First-principles data

HSE06 + spin-orbit coupling gives Si0.78125Ge0.21875/Si0.9375Sn0.0625 on Si0.5625Ge0.4375(001) a conduction band step from Si0.78125Ge0.21875 to Si0.9375Sn0.0625 of -0.0417 eV, a valence band step from Si0.9375Sn0.0625 to Si0.78125Ge0.21875 of 0.0257 eV, a calculated energy gap of Si0.78125Ge0.21875 of 0.911 eV and a calculated energy gap of Si0.9375Sn0.0625 of 0.895 eV. r2SCAN+rVV10 with HSE06 band edges predicts that monolayer ZrS2 on Mg(0001) (remark: this method failed a lab check: a barrier's change between two contacts, against spectra) has an electron barrier height of 0.339 eV and a hole barrier height of 1.65 eV. r2SCAN+rVV10 predicts that hexagonal Nb2AlC(10-10)/cubic SrTe(100) has a shortest interatomic distance across the interface of 2.82 Å and an interfacial dipole energy of 0.953 eV. r2SCAN+rVV10 predicts that hexagonal Ni3N(0001)/monoclinic In6S7(001) has a shortest interatomic distance across the interface of 2.09 Å and an interfacial dipole energy of 0.629 eV. r2SCAN+rVV10 gives trigonal MgBr2(0001)/cubic Ge(100), coincidence cell 2 a W_sep of 0.175 J/m^2, a shortest interatomic distance across the interface of 3.56 Å and an interfacial dipole energy of -0.509 eV. r2SCAN+rVV10 with HSE06 band edges predicts that tetragonal Ba2ZrO4(110) covered by tetragonal Ti5Te4(110) (remark: this method failed a lab check: a barrier's change between two metals on one substrate) has an electron barrier height of 0.234 eV and a hole barrier height of 4.38 eV. r2SCAN+D4 gives AsTeSe2 (C2/c) a net magnetic moment μ of 0.0 μB per atom. r2SCAN+rVV10 with HSE06 band edges gives cubic SrTiO3(110) on cubic PbTe(110), coincidence cell 2 a valence band step from PbTe to SrTiO3 of -2.71 eV and a conduction band step from PbTe to SrTiO3 of 0.237 eV. r2SCAN+rVV10 with HSE06 band edges gives Pt(111)/AlF3(11−20) (rhombohedral trifluoride structure) an electron barrier height of 2.47 eV. r2SCAN+rVV10 gives cubic NbN(100)/cubic Ge(100) (remark: this method failed a lab check: work of separation) a W_sep of 1.49 J/m^2. r2SCAN+rVV10 with HSE06 band edges predicts that Im-3m Ta(100) on Fm-3m Xe(100) (remark: this method failed a lab check: a barrier's change between two metals on one substrate) has an electron barrier height of 2.46 eV and a hole barrier height of 4.51 eV. r2SCAN+rVV10 gives TiN(001) on TiO2(110) (rutile structure) an equilibrium interfacial distance d_0 of 2.06 Å. r2SCAN+rVV10 predicts that tetragonal NbRu(110)/hexagonal WSe2(0001) (remark: this method failed a lab check: work of separation) has a W_sep of 1.14 J/m^2. Experimentally, Ti3AlC2 (P63/mmc) has a density of 4.25 g/cm³ (hexagonal MAX phase, theoretical density). DFT (r2SCAN) predicts that Ti3AlC2 (P63/mmc) has a theoretical density of 4.25 g/cm^3, a decomposition energy (negative if stable) of -9 meV/atom, a cohesive energy (E_coh) of 6.36 eV atom⁻¹ and an electronic DOS g(E_F) of 0.28 per eV per atom. r2SCAN+rVV10 with HSE06 band edges gives F-43m GaP(100) on P-4m2 AlInAs2(001) [zincblende (100)] a valence band step from AlInAs2 to GaP of -0.0276 eV and a conduction band step from AlInAs2 to GaP of 0.787 eV. DFT (r2SCAN) gives VHf5C3 (C2/m, No. 12) a cell volume per atom of 15 Å³/atom.